We ran transition-state theory on r2SCAN+rVV10 on the reaction H* + H* → H2(g) (recombinative desorption) at neighbouring atoms of two dimers in one row (Si-H and Si-H) on H-covered Ge(001)-2×1, with its top layer of Si (2.56 nm² cell) (remark: this method missed its lab check on barriers) and found that its log10[k(300 °C)/s⁻¹] is -6.3, its log10[k(400 °C)/s⁻¹] is -3.3 and its log10[k(500 °C)/s⁻¹] is -1.0. We ran r2SCAN+rVV10 on the etch step (*O)3SiF + HCl(g) → (*O)2SiClF + *OH (HCl breaking the Si-O back bond) on a-SiO₂ with 4.1 F atoms/nm² (at the silicon atom that originally has one 1.56 Å Si-F bond and 1.61, 1.62 and 1.64 Å Si-O bonds, losing the 1.64 Å bond, 1.45 nm² per cell) (remark: this method missed its lab check on barriers; one patch of a glass that a learned potential made; one site of one small amorphous model; the surface is metastable, as it has a lower form) and found that its reaction barrier measured from the adsorbed initial state is 1.50 eV, its transition state energy E_TS referenced to the free reactants is 1.22 eV, its reverse barrier is 1.88 eV and its overall reaction barrier, taken as the greatest climb from any state to one after it is 1.50 eV. We ran r²SCAN on Sn-doped polar orthorhombic HfO₂ (Pca2₁) with Sn on 6.25% of cation sites ((111) layer under equibiaxial strain of -2%, one Hf₃₀Sn₂O₆₄ special quasi-random cell, domain-wall-free switching with interchange of spacer and polar sublayers) (remark: not checked against measurements) and found that its energy difference between the reversed and initial states at fixed dopant positions is 0.0 meV per formula unit and its P_sp (half the switching charge along c) is 55.2 μC/cm2. We ran r²SCAN on Cd migration by the vacancy mechanism in MoP (P-6m2) (on P's site, paired with a vacancy of P) and found that its net Bader charge of the Cd atom in the transition state is -0.14 e, its μ(Cd) at the transition state is 0 μ_B, its saddle-point relaxation volume is 5.5 Å^3, its nearest cadmium-molybdenum distance at the transition state is 2.61 Å and its nearest cadmium-phosphorus distance at the transition state is 3.14 Å. We ran PBEsol ΔSCF on HSE06 geometries on an O atom (bonded to 3 Al at 1.82 to 2.11 Å; 4.7 Å from the defect's centre; 6.7 Å into the amorphous Al2O3 from the interface) at an O vacancy (charge +2; 3.8 Å into the amorphous Al2O3 from the interface) in a stack of Al2O3 on Si(001) (remark: atoms' shifts narrowly missed their lab check; one small model of the interface; includes a wider rearrangement of the stack; an unsure alignment; a final state kept from drawing electrons into an empty level) and found that its ΔE_B(O 1s) relative to the same atom in the defect-free system is 1.51 eV, its initial-state contribution to the O 1s core-level shift relative to the same atom without the defect is 1.69 eV and its contribution of final-state screening to the oxygen 1s XPS shift compared with the same atom without the defect is -0.18 eV. We ran r²SCAN on an O atom (bonded to 4 In; 3.65 Å from the defect) at an O vacancy (charge 0; the missing O was bonded to 4 In; nearest metals In at 1.7 Å, In at 2.2 Å, In at 2.3 Å, In at 2.6 Å and In at 3.8 Å) in a-In₂O₃ (remark: not checked against measurements; a learned potential made the glass; it may ionize in a larger cell; includes a lasting rearrangement of the glass; with the core hole its sign may differ) and found that its initial-state ΔBE(O 1s) vs. the O mean in the defect-free film is 0.04 eV and its initial-state oxygen 1s core-electron binding energy minus that of the same atom without the defect is -0.03 eV. When the gas-phase dissociation NbCl4(OtBu)⁺ → NbCl4⁺ + OtBu is calculated with ωB97M-V//ωB97X-D3(BJ) (remark: not checked against measurements; the ion is at best metastable), the reaction energy for dissociation at 0 K is 1.82 eV. We ran r2SCAN ΔSCF on a Ga atom (neighbours O at 1.82, 1.84, 1.90 and 1.94 Å; nearest metal Zn at 2.84 Å; 3.3 Å from the defect) at interstitial H (charge +1; as a hydroxyl; nearest metals Ga at 2.3 Å, Ga at 2.6 Å, Ga at 2.7 Å, Ga at 3.1 Å and Ga at 3.3 Å) in amorphous Ga-Zn oxide (Ga:Zn = 2:1) (remark: not checked against measurements; a learned potential made the glass; includes a lasting rearrangement of the glass; without the cell's charged background, about 0.2 eV higher per unit of positive charge) and found that its Ga 2p core-level binding energy shift relative to the Ga average in the defect-free film is 0.26 eV.